DFT results

| Compound | Case | Theory | Intrinsic atomic orbital (IAO) charge of the Rh atom [e] | ⟨q_IAO⟩ of the Cl ligands [e] | Mean net charge per inner-sphere water molecule in the intrinsic atomic orbital basis [e] | Most positive IAO partial charge among the hydrogen atoms [e] |
|---|---|---|---|---|---|---|
| [RhCl2(H2O)4]+ (solvent: water) | geometry: octahedral, multiplicity: 1 | ωB97M-V/SMD//B3LYP-D4 with no outer waters | 1.21 | -0.52 | 0.21 | 0.450 |